First-principles data

Q: What does r²SCAN give for an O atom (bonded to 3 Ga; 2.37 Å from the defect) at interstitial H (charge +1; as a hydroxyl; nearest metals Ga at 2.4 Å, Ga at 2.5 Å, Ga at 2.9 Å, Ga at 3.0 Å and Ga at 3.0 Å) in amorphous GaZnO_x (Ga/Zn = 5/1) (remark: such values missed their lab check; a learned potential made the glass)?
A: The NQCC C_Q for ¹⁷O is 3.35 MHz and the electric field gradient asymmetry parameter is 0.39.

Q: What does PBEsol ΔSCF on r2SCAN+rVV10 geometries give for a C atom (bonded to 3 H and C; 3.5 Å above the adsorbate-free surface's top heavy atom; one of 3 alike) of intact adsorbed SiH2(NEt2)2 on pristine β-Si$_3$N$_4$(0001) (coverage 0.67 per nm²) (remark: not checked against measurements; the surface is metastable, as it has a lower form; partly dissociated, with a bond stretched by over 18%; at best metastable, as a reacted form is lower)?
A: The C 1s core-level shift (CLS) relative to C bonded to 3 H and C in gas-phase SiH2(NEt2)2 is 0.57 eV.

Q: What does PBEsol + non-self-consistent spin-orbit coupling on rescaled r2SCAN geometries give for a free-standing (110) slab, 1.14 nm thick, of tetragonal tungsten silicide (WSi$_2$) (space group I4/mmm, No. 139) (5 atomic layers, with 5.6 F atoms/nm² adsorbed in an ordered layer on the top face, 300 K, current along [1-1-1]) (remark: not checked against measurements; functionals differ widely on its moments)?
A: The width-normalized ballistic conductance at ΔE$_F$ = -0.2 eV is 5.78 G₀/nm, the width-normalized ballistic conductance at ΔE$_F$ = -0.1 eV is 6.07 G₀/nm, the width-normalized ballistic conductance at ΔE$_F$ = +0.1 eV is 5.54 G₀/nm and the width-normalized ballistic conductance at ΔE$_F$ = +0.2 eV is 5.37 G₀/nm.

Task: estimate the r2SCAN+rVV10 result for a free-standing (001) film of 6 cation layers cut from polar orthorhombic (Pca21) ZrO2 (polar axis c, 1×2 cell, with 2 × (OH⁻ added on the positive face and H⁺ added on the negative face), doped with 2 Y for Zr and 1 O vacancy per 53 Å² cell, dopants in the outermost cation layer at the polarization's negative face) (remark: not checked against measurements; includes a lasting rearrangement of the host; sensitive to the arrangement of H).
Answer: change in vacuum-level discontinuity on dopant incorporation (surface with positive polarization charge minus surface with negative polarization charge) -0.80 eV

Task: estimate the HSE06 on r2SCAN geometries result for an O atom (bonded to 2 In and 1 Ga; 2.47 Å from the defect) at interstitial H (charge -1; as H on metal; nearest metals Zn at 1.7 Å, Ga at 2.0 Å, In at 2.2 Å, In at 2.3 Å and Zn at 2.9 Å) in amorphous In-Ga-Zn oxide (In:Ga:Zn = 2:3:1) (remark: such values missed their lab check; a learned potential made the glass; usually not the lowest form at this charge).
Answer: NQCC C_Q for ¹⁷O 5.25 MHz

Task: estimate the HISS result for a Mn atom occupying an Y lattice site in cubic yttrium sesquioxide (space group Ia-3) (Y site, CN = 6 (O), d_avg = 2.28 Å, M = 4 μB (q = +2), 3 μB (q = +1)) (remark: the same atoms are lower as another defect).
Answer: mass-weighted structural difference ΔQ = (Σ m$_i$ ΔR_i²)^½ between charge states +2 and +1 2.85 amu^½ Å and maximum atomic displacement between charge states +2 and +1 0.16 Å

Q: What does B2GP-PLYP-D3(BJ)//ωB97X-D3(BJ) give for the gas-phase dissociative ionization e⁻ + YCl2(NMe2) → YCl2⁺ + NMe2 + 2 e⁻ (remark: not checked against measurements)?
A: The minimum energy thermochemically required for the reaction at 0 K is 10.42 eV.

Q: What does GGA-PBEsol give for cubic Ta (space group Im-3m, No. 229) (in shear on (123) along [-1-11], other stresses relaxed) (remark: the same calculation in r2SCAN missed its lab check; in r2SCAN an instability sets in before the peak)?
A: The ideal shear strength τ$_{max}$ (first peak of true stress vs. strain) is 7.10 GPa.

Q: What does LAK on r2SCAN geometries give for a Ga atom (bonded to 4 O; to 5 O without the defect; 2.42 Å from the defect) at an O vacancy holding two H (charge 0; as two H on metals; the missing O was bonded to 3 Ga; nearest metals Ga at 1.6 Å, Ga at 2.1 Å, Ga at 2.4 Å, In at 3.3 Å and Ga at 3.4 Å) in amorphous InGaO_x (In/Ga = 1/1) (remark: such values missed their lab check; a learned potential made the glass; includes a lasting rearrangement of the glass)?
A: The nuclear quadrupole coupling constant C_Q of ⁷¹Ga is 18.3 MHz.

Q: What does r²SCAN give for the point defect $\mathrm{Ni_{i}}$ in hexagonal vanadium nitride (VN) (space group P-6m2, No. 187)?
A: The QTAIM atomic charge q(Ni) is -0.06 e, the Ni magnetic moment is 0.13 μB, the Ω$_{rel}$ is 14.7 Å3, the shortest Ni-N interatomic distance is 1.76 Å and the shortest Ni-V interatomic distance is 2.20 Å.

Task: estimate the HSE result for V_N near the Al$_2$O$_3$/Al$_{0.25}$Ga$_{0.75}$N(0001) interface (0.9 Å into the Al0.25Ga0.75N from interface 2, the N face, (000-1), of Al0.25Ga0.75N against Al2O3, at a site bonded to 1 Al + 3 Ga) (remark: one site in one model; this method missed its lab check).
Answer: defect transition level (+1/0) above E$_V$ of Al$_{0.25}$Ga$_{0.75}$N 3.66 eV, conduction band minimum of Al$_{0.25}$Ga$_{0.75}$N minus the (+1/0) charge transition level 0.06 eV, (+1/0) charge transition level above the VBM of amorphous Al$_2$O$_3$ 4.69 eV and trap level (+1/0) below E$_C$ of a-Al$_2$O$_3$ 0.75 eV

Task: estimate the G0W0@ωB97X-D3(BJ)//ωB97X-D3(BJ) result for gaseous GaFCl (name: chlorofluorogallium) (remark: not checked against measurements).
Answer: binding energy of occupied level 13, counted from the highest, with levels of like energy grouped 35.5 eV

Q: What does HSE give for the O-site F dopant in a-InGaZnO$_4$ (mean over 4 sites with 1 Ga + 1 Zn around the defect's anion, Fermi level at the conduction band minimum, against ½F2 and ½O2) (remark: a learned potential made the glass; not checked against measurements; some sites trap no further electrons)?
A: The formation energy in charge state +1 is -0.83 eV.

Task: estimate the r²SCAN result for iodine trapped by the silicon vacancy in orthorhombic titanium silicide (TiSi$_2$) (space group Fddd, No. 70) (I next to 5 Ti and 9 Si) (remark: rough, from a coarse k-mesh).
Answer: Ω$_{rel}$ 11.0 Å3

Q: What does HSE06 on r2SCAN+rVV10 geometries give for m-HfO$_2$ (space group P21/c) with substitutional La at 6.25% of cation sites and H at 3.12% of anion sites (stress-free, one quasi-random Hf30La2O62H2 cell) (remark: not checked against measurements)?
A: The calculated bandgap energy (counting any defect levels) is 5.75 eV.

Q: What does r2SCAN+rVV10 give for the Pt(111)/w-Al$_{0.67}$Sc$_{0.33}$N(0001)/Pt(111) capacitor in short circuit (8 cation planes thick, ordered alloy with zigzag chains of the rarer cation, fcc Pt strained to fit the film, abrupt single-domain model, polarized from bottom to top, with one added N atom in the bottom electrode, one per 55 Å², neutral cell, planes counted from the interface that the polarization points away from) (remark: not checked against measurements)?
A: The out-of-plane polar cation–anion displacement in cation layer 1 is 0.43 Å, the out-of-plane polar cation–anion displacement in cation layer 2 is 0.51 Å, the out-of-plane polar cation–anion displacement in cation layer 3 is 0.51 Å, the out-of-plane polar cation–anion displacement in cation layer 4 is 0.51 Å, the out-of-plane polar cation–anion displacement in cation layer 5 is 0.51 Å and the out-of-plane polar cation–anion displacement in cation layer 6 is 0.51 Å.